Calculated properties

Formula & Space group & Functional & Remark & Magnetic moment [μ_B/atom] \\
\hline
HfZr5N3 & Cmmm, No. 65 & r2SCAN+rVV10 & - & 0.00 \\
Ag2GaBS4 & I-4 & r2SCAN0 & - & 0.00 \\
La4O4Se3 & Amm2, No. 38 & r²SCAN & - & 0.00 \\
AgCd2GaS4 & I-42m, No. 121 & HSE & - & 0.00 \\
TbCu3S3 & R-3, No. 148 & r²SCAN & 4f moments left out & 0.00 \\
Cu2NiSiO5 & C2/m, No. 12 & r2SCAN+U & - & 0.00 \\
Sr2Hf3O8 & C2/m, No. 12 & HSE & - & 0.00 \\
matlockite lead fluorochloride & - & r²SCAN & - & 0.00 \\